{"compound": "Pmc21 AlInN2(100) [wurtzite (11-20)] on R-3m B6P(0001), fit 2", "method": "r2SCAN+rVV10 with HSE06 band edges", "valence offset (film less substrate) [eV]": -0.771, "conduction offset (film less substrate) [eV]": -1.46}
{"compound": "P63/mmc WSe2(0001) on F-43m InAs(111)A", "method": "r2SCAN+rVV10 with HSE06 band edges", "valence offset (film less substrate) [eV]": -0.719, "conduction offset (film less substrate) [eV]": 0.405}
{"compound": "orthorhombic Rb2S5(001) with a cubic GaP(110) overlayer", "method": "r2SCAN+rVV10 with HSE06 band edges", "valence offset (film less substrate) [eV]": 0.722, "conduction offset (film less substrate) [eV]": 0.178}
{"compound": "P42/nmc HfO2(100) on F-43m InAs(110)", "method": "r2SCAN+rVV10 with HSE06 band edges", "valence offset (film less substrate) [eV]": -3.35, "conduction offset (film less substrate) [eV]": 2.66}
{"compound": "monoclinic ScNbO4(110) with an orthorhombic GdGaO3(100) overlayer", "method": "r2SCAN+rVV10 with HSE06 band edges", "remark": "4f levels left out", "valence offset (film less substrate) [eV]": -0.998, "conduction offset (film less substrate) [eV]": -0.310}
{"compound": "cubic Si(100) with a cubic SrN2O6(100) overlayer", "method": "r2SCAN+rVV10 with HSE06 band edges", "valence offset (film less substrate) [eV]": -4.68, "conduction offset (film less substrate) [eV]": -0.0107}
{"compound": "P21/m PbTi3O7(100) on R-3c LaAlO3(10-14)", "method": "r2SCAN+rVV10 with HSE06 band edges", "valence offset (film less substrate) [eV]": 0.727, "conduction offset (film less substrate) [eV]": -1.23}
{"compound": "orthorhombic MoO3(100) with a hexagonal SrAgP(10-10) overlayer", "method": "r2SCAN+rVV10 with HSE06 band edges", "valence offset (film less substrate) [eV]": 3.10, "conduction offset (film less substrate) [eV]": 0.842}
{"compound": "cubic CdTe(111)B with a hexagonal Sc2O2S(0001) overlayer", "method": "r2SCAN+rVV10 with HSE06 band edges", "valence offset (film less substrate) [eV]": -1.12, "conduction offset (film less substrate) [eV]": 0.828}
{"compound": "tetragonal Sr2TiO4(001) with a cubic Si(100) overlayer", "method": "r2SCAN+rVV10 with HSE06 band edges", "valence offset (film less substrate) [eV]": 3.24, "conduction offset (film less substrate) [eV]": 0.825}
{"compound": "rhombohedral RbErO2(10-14) with a trigonal La2O3(0001) overlayer, lattice match 2", "method": "r2SCAN+rVV10 with HSE06 band edges", "remark": "4f levels left out", "valence offset (film less substrate) [eV]": -0.0932, "conduction offset (film less substrate) [eV]": 0.0913}
{"compound": "cubic Si(100) with a cubic MgO(100) overlayer, lattice match 2", "method": "r2SCAN+rVV10 with HSE06 band edges", "valence offset (film less substrate) [eV]": -2.71, "conduction offset (film less substrate) [eV]": 2.87}
{"compound": "R-3m RbLuS2(0001) on P63mc ZnS(0001)A [4H polytype]", "method": "r2SCAN+rVV10 with HSE06 band edges", "valence offset (film less substrate) [eV]": 2.75, "conduction offset (film less substrate) [eV]": 2.54}
{"compound": "orthorhombic InGaN2(100) [wurtzite (11-20)] with a tetragonal BaTiO3(100) overlayer", "method": "r2SCAN+rVV10 with HSE06 band edges", "valence offset (film less substrate) [eV]": -1.24, "conduction offset (film less substrate) [eV]": 0.454}
{"compound": "tetragonal SnO2(100) with a rhombohedral Th3N4(0001) overlayer", "method": "r2SCAN+rVV10 with HSE06 band edges", "valence offset (film less substrate) [eV]": 2.73, "conduction offset (film less substrate) [eV]": 2.11}
{"compound": "cubic Rb3AuO(100) with a cubic NaCl(100) overlayer", "method": "r2SCAN+rVV10 with HSE06 band edges", "valence offset (film less substrate) [eV]": -3.53, "conduction offset (film less substrate) [eV]": 2.18}
{"compound": "cubic Si(100) with a cubic KI(100) overlayer, lattice match 3", "method": "r2SCAN+rVV10 with HSE06 band edges", "valence offset (film less substrate) [eV]": -2.53, "conduction offset (film less substrate) [eV]": 1.07}
{"compound": "monoclinic Sb2AsS2(20-1) with a tetragonal Ga2Te5(121) overlayer", "method": "r2SCAN+rVV10 with HSE06 band edges", "valence offset (film less substrate) [eV]": -0.871, "conduction offset (film less substrate) [eV]": 0.0180}
{"compound": "I-42d CuInTe2(110) on Cmc21 Mg2PN3(100)", "method": "r2SCAN+rVV10 with HSE06 band edges", "valence offset (film less substrate) [eV]": 0.422, "conduction offset (film less substrate) [eV]": -3.90}
{"compound": "orthorhombic Ag2GeS3(010) with an orthorhombic SrH2(001) overlayer", "method": "r2SCAN+rVV10 with HSE06 band edges", "valence offset (film less substrate) [eV]": -0.296, "conduction offset (film less substrate) [eV]": 2.29}
{"compound": "cubic Lu2Ti2O7(100) with a cubic Lu2O3(100) overlayer", "method": "r2SCAN+rVV10 with HSE06 band edges", "valence offset (film less substrate) [eV]": -0.522, "conduction offset (film less substrate) [eV]": 0.922}
{"compound": "tetragonal PrSF(001) with a trigonal La2O2S(01-11) overlayer", "method": "r2SCAN+rVV10 with HSE06 band edges", "remark": "4f levels left out", "valence offset (film less substrate) [eV]": -0.324, "conduction offset (film less substrate) [eV]": 1.68}
{"compound": "tetragonal SnO2(101) with a rhombohedral ZnSnF6(01-12) overlayer", "method": "r2SCAN+rVV10 with HSE06 band edges", "valence offset (film less substrate) [eV]": -1.12, "conduction offset (film less substrate) [eV]": 2.35}
{"compound": "rhombohedral CdCN2(01-12) with a cubic Cs2TeCl6(110) overlayer", "method": "r2SCAN+rVV10 with HSE06 band edges", "valence offset (film less substrate) [eV]": -1.51, "conduction offset (film less substrate) [eV]": -1.91}